{"formula": "Ti8GeSb2", "sg": "#12", "xc": "r2SCAN", "single-crystal elastic constant C11 [GPa]": 214, "single-crystal elastic constant C12 [GPa]": 68.1, "single-crystal elastic constant C13 [GPa]": 63.6, "single-crystal elastic constant C22 [GPa]": 214, "single-crystal elastic constant C23 [GPa]": 91.4, "single-crystal elastic constant C33 [GPa]": 187}